Computed values

Calculations on ZrAs on AlGaN2(000-1) with r²SCAN yield an interface energy per unit area of 0.16 J m-2.

Calculations on Zr3Cu4Si2 on AlGaN2(0001) with r²SCAN yield an interface energy per unit area of -0.50 J m-2.

Calculations on a ZrN contact to diamond(001) with r²SCAN yield an interface energy per unit area of 4.05 J m-2.

Calculations on OsO2 on 3C-SiC(001) with r²SCAN yield an interface energy per unit area of -2.69 J m-2.

With r²SCAN, we obtain for a SrSi contact to Si(110), with Te segregation an interface energy per unit area of 0.12 J m-2.

Calculations on Hf2Au on β-Ga2O3(001) with r²SCAN yield an interface energy per unit area of -3.81 J m-2.

With r²SCAN, we obtain for WGe2 on Ge(111) an interface energy per unit area of 1.18 J m-2.

With r²SCAN, we obtain for ZrNi2Si2 on H-terminated diamond(001) an interface energy per unit area of 2.14 J m-2.

With r²SCAN, we obtain for a RuAl contact to Cd2SeTe(110) an interface energy per unit area of 1.06 J m-2.

With r²SCAN, we obtain for a ScAs contact to AlGaN2(0001) an interface energy per unit area of 0.87 J m-2.

Calculations on a LaPt5 contact to diamond(001) with r²SCAN yield an interface energy per unit area of 4.39 J m-2.

Calculations on a MoSi2 contact to AlGaN2(0001) with r²SCAN yield an interface energy per unit area of 2.33 J m-2.

With r²SCAN, we obtain for AuIn2 on InGaAs2(001) an interface energy per unit area of 1.04 J m-2.

Calculations on a VNi2 contact to GaN(10-10) with r²SCAN yield an interface energy per unit area of 1.76 J m-2.

Calculations on a TiNi contact to AlN(0001) with r²SCAN yield an interface energy per unit area of 1.95 J m-2.

Calculations on a Lu3Si5 contact to F-terminated diamond(111) with r²SCAN yield an interface energy per unit area of -5.59 J m-2.